Calculated properties

According to HSE06, an O vacancy (charge +1; the missing O was bonded to 1 In, 1 Ga and 2 Zn; nearest metals Ga at 1.8 Å, Zn at 2.1 Å, In at 2.3 Å, Zn at 2.7 Å and Ga at 3.5 Å) in a-InGaZnO4 (cooling rate 270 K/ps) (remark: not checked against measurements; a learned potential made the glass; it may ionize in a larger cell) has an E(q) − [E(q+1) + E(q−1)]/2 (positive means charge state q is never stable) of 1.09 eV.